DFT results

amorphous InGaZnO4 of low density (5.24 g/cm³), Ga atom (bonded to 4 O; 3.96 Å from the defect) at interstitial H (charge -1; as a hydroxyl; nearest metals Zn at 2.4 Å, Zn at 2.4 Å, Ga at 2.6 Å, In at 2.9 Å and In at 3.5 Å)
functional: DFT (r2SCAN)
remark: such values missed their lab check; a learned potential made the glass; it may ionize in a larger cell; metals trap two of the electrons, and in HSE06 such forms are almost never as stable as charge +1
⁷¹Ga quadrupole coupling constant (C_Q): -13.4 MHz
EFG asymmetry parameter η: 0.11